near-interface V_Ga for SiO₂ on polar-face Al₀.₂₅Ga₀.₇₅N, d = 5.8 Å from interface 1 on the Al₀.₂₅Ga₀.₇₅N side, metal-polar Al₀.₂₅Ga₀.₇₅N (0001) contacting SiO₂, 4×N coordination
functional: HSE
remark: one site in one model; the defect moves or rebonds away from this site
total spin moment in charge state +4: 1 μB
shortest N–N internuclear distance across the vacancy with defect charge q = +4: 1.11 Å
largest Hirshfeld atomic magnetic moment, on N, in charge state +4: 0.72 μB

borophosphosilicate glass (BPSG) with 3 B and 2 P atoms per 14 Si atoms (Si₂₈B₆P₄O₇₅ cell), reaction Si-O + HCl → Si-Cl + H-O of one molecule with one Si-O bond, for one representative 1.61 Å Si–O bond, attacked Si coordinated by 4 O, leaving O by 2 Si, Si–O–Si angle 147°
functional: r2SCAN+rVV10
remark: the glass is a bond-switching model
ΔZPE of the pre-reaction complex (vs. free molecule + bare glass): 0.06 eV
zero-point vibrational energy correction to the reaction energy (isolated molecule and bare glass as reactants): 0.14 eV